| crystal | symmetry | case | functional | remark | result |
|---|---|---|---|---|---|
| TaMoC2 | R-3m | at 9 gigapascals | PBEsol+SOC | - | calculated band gap 0.0 eV |
| MgIrP2 | R3m | - | SevenNet-l3i5 (machine-learned potential) | - | lowest optical phonon at the zone centre (negative if imaginary) 92.76 cm⁻¹ |
| SnPtS4 | P2/m | - | PBE | doubtful: it includes the strain energy of another functional's geometry | formation energy -0.5 eV per atom |
| InGa6Sb7 | Imm2 | [010] axis strained uniaxially by +0.75% | PBEsol | - | longest distance from Sb to its first shell of neighbours 2.811 Å; mean transverse strain -0.184 % |
| Zn2CdHgS4 | P-42m | - | Stillinger-Weber (force field) | - | elastic constant C44 25.96 GPa |
| CuNiSeTe | R3m | - | r²SCAN | - | density of states within about 0.2 eV of the Fermi level 0.542 states/eV per atom; mean Fermi velocity 5.561 10⁵ m/s |
| ordered Sn0.1Si0.4Ge0.5 | R3m | -1.5% (0001) biaxial strain | PBEsol | - | strain normal to the (0001) plane 0.733 % |
| Ba4InNbO8 | C2/m | at 6 gigapascals | HSE06@PBE | - | calculated band gap 4.2 eV |
| ordered Sn0.25Si0.75Se2 | P-4 | - | PET-MAD-S 1.6 (machine-learned potential) | - | volume 28 Å³ per atom |
| Mg4V2O9 | P-3c1 | - | PET-MAD-S 1.6 (machine-learned potential) | - | elastic constant C44 59.24 GPa; Poisson's ratio (Hill average) 0.293; longitudinal speed of sound in a polycrystal 8.298 km/s; transverse speed of sound in a polycrystal 4.489 km/s; elastic Debye temperature 693.9 K |
| PbSrHf2O6 | Amm2 | - | r²SCAN | doubtful | electron effective mass 0.87 electron masses |
| face-centered cubic Nb | - | - | r²SCAN | - | density of states within about 0.2 eV of the Fermi level 1.368 states/eV per atom; mean Fermi velocity 5.202 10⁵ m/s |